DFT results

r2SCAN+D3(BJ) run on SnSiGe2S4Se4 in No. 6 finished: unit-cell edge length a = 6.134 Å, cell parameter along the b axis = 3.527 Å, cell parameter along the c axis = 12.08 Å
DFT (PBE) run on ordered Ga0.75Al0.25As in No. 6, Zn-for-Ga substitution (ZnGa) (site 2 of 3), 8.33% Zn finished: unit-cell edge length a = 6.702 Å, cell parameter along the b axis = 4.046 Å, cell parameter along the c axis = 7.023 Å, average bond length at the dopant site (4 nearest neighbors) = 2.469 Å, change in average atomic volume = -0.296 %
DFT (PBEsol) run on MoTe2, sheet finished: unit-cell edge length a = 3.483 Å, average nearest-neighbor distance ⟨d_NN⟩ = 2.701 Å, thickness d from the bottommost to the topmost atom = 3.605 Å, Mo–neighbour distance averaged over the 6 closest atoms = 2.701 Å
DFT (PBEsol) run on Zr3Si3N8 in No. 146, C-for-N substitution (CN) (next to 3 Si), 1 in 16 finished: unit-cell edge length a = 9.258 Å, cell parameter along the c axis = 6.667 Å, average bond length at the dopant site (3 nearest neighbors) = 1.887 Å, change in average atomic volume = 1.064 %
DFT (PBEsol) run on MgFeF4 in No. 65 finished: unit-cell edge length a = 6.693 Å, cell parameter along the b axis = 6.841 Å, cell parameter along the c axis = 3.026 Å, calculated density = 3.743 g/cm³, average nearest-neighbor distance ⟨d_NN⟩ = 1.998 Å, closest atom–atom distance = 1.984 Å
DFT (PBE) run on BeZnO2 in No. 156 finished: unit-cell edge length a = 2.975 Å, cell parameter along the c axis = 14.99 Å
DFT (PBEsol) run on ZrN in No. 194 finished: unit-cell edge length a = 3.171 Å, cell parameter along the c axis = 5.641 Å, calculated density = 7.112 g/cm³, average nearest-neighbor distance ⟨d_NN⟩ = 2.311 Å, closest atom–atom distance = 2.311 Å; vs measured: ZrN (Fm-3m): density 7.32 g/cm³ (theoretical density)
DFT (PBEsol) run on B1 PbTe finished: unit-cell edge length a = 6.444 Å, calculated density = 8.312 g/cm³, average nearest-neighbor distance ⟨d_NN⟩ = 3.222 Å, closest atom–atom distance = 3.222 Å; vs measured: a = 6.452 Å (cubic, 298 K), density 8.16 g/cm³ (altaite, 293 K)
DFT (PBE) run on hexagonal La2O3 in No. 164, Zr-for-La substitution (ZrLa), 1 in 12 finished: unit-cell edge length a = 3.913 Å, cell parameter along the c axis = 6.108 Å, average bond length at the dopant site (7 nearest neighbors) = 2.281 Å, change in average atomic volume = -2.454 %
DFT (PBEsol) run on Cu3Sn in No. 194 finished: unit-cell edge length a = 5.478 Å, cell parameter along the c axis = 4.256 Å
DFT (PBE) run on Cs2Rb2Cl3Br in Pmm2, Te substituting for Cl (next to 4 Br, 2 Cl, 4 Cs and 4 Rb), under +0.8% of biaxial strain in the (100) plane ({110} on the underlying tetragonal axes), 16.7% Te finished: unit-cell edge length a = 5.981 Å, cell parameter along the b axis = 5.921 Å, cell parameter along the c axis = 8.395 Å, average bond length at the dopant site (14 nearest neighbors) = 3.958 Å, change in average atomic volume = 2.519 %
r2SCAN meta-GGA run on cadmium dolomite (MgCdC2O6), Li-for-Mg substitution (LiMg), 1 in 4 finished: unit-cell edge length a = 4.794 Å, cell parameter along the c axis = 15.58 Å, average bond length at the dopant site (6 nearest neighbors) = 2.130 Å, change in average atomic volume = 0.274 %
DFT (PBEsol) run on Ga3AlSb4 in Cm, Pb substituting for Al (site 1 of 2), 1 in 4 finished: unit-cell edge length a = 14.27 Å, cell parameter along the b axis = 8.740 Å, cell parameter along the c axis = 10.36 Å, average bond length at the dopant site (4 nearest neighbors) = 2.924 Å, change in average atomic volume = 2.369 %
DFT (PBEsol) run on CdF2 in I4/mmm, under -1.2% of biaxial strain in the (001) plane finished: unit-cell edge length a = 3.761 Å
PBE+D3(BJ) run on LiSbBr4 in No. 166 finished: unit-cell edge length a = 4.104 Å, cell parameter along the c axis = 32.59 Å
DFT (PBEsol) run on AlBNSb in R3m finished: unit-cell edge length a = 3.398 Å, cell parameter along the c axis = 17.32 Å
r2SCAN meta-GGA run on VWN2 in No. 44, Nb-for-vanadium substitution (Nb_V), 1 in 8 finished: unit-cell edge length a = 2.823 Å, cell parameter along the b axis = 5.525 Å, cell parameter along the c axis = 4.879 Å, average bond length at the dopant site (6 nearest neighbors) = 2.177 Å, change in average atomic volume = 1.565 %
DFT (PBEsol) run on NbZrN2 in No. 187 finished: unit-cell edge length a = 3.043 Å, cell parameter along the c axis = 5.512 Å
r2SCAN meta-GGA run on AlBN2 in No. 156 finished: unit-cell edge length a = 2.858 Å, cell parameter along the c axis = 4.648 Å, calculated density = 3.325 g/cm³, average nearest-neighbor distance ⟨d_NN⟩ = 1.642 Å, closest atom–atom distance = 1.518 Å
DFT (PBE) run on AgBiS in No. 62 finished: unit-cell edge length a = 12.48 Å, cell parameter along the b axis = 4.397 Å, cell parameter along the c axis = 6.401 Å
DFT (PBEsol) run on HfGe5N8 in No. 82 finished: unit-cell edge length a = 6.957 Å, cell parameter along the c axis = 6.907 Å
DFT (PBE) run on rock-salt CdO finished: unit-cell edge length a = 4.762 Å, calculated density = 7.901 g/cm³, average nearest-neighbor distance ⟨d_NN⟩ = 2.381 Å, closest atom–atom distance = 2.381 Å; vs measured: a = 4.7 Å, density 8.15 g/cm³ (rock-salt)
DFT (PBEsol) run on In2Ga2AlAs5 in No. 160 finished: unit-cell edge length a = 4.124 Å, cell parameter along the c axis = 50.61 Å, calculated density = 5.151 g/cm³, average nearest-neighbor distance ⟨d_NN⟩ = 2.484 Å, closest atom–atom distance = 2.443 Å
DFT (PBEsol) run on La2Hf3CN4 in No. 166, O-for-N substitution (ON) (site 2 of 2), 25% O finished: unit-cell edge length a = 3.289 Å, cell parameter along the c axis = 43.25 Å, average bond length at the dopant site (3 nearest neighbors) = 2.247 Å, change in average atomic volume = -0.529 %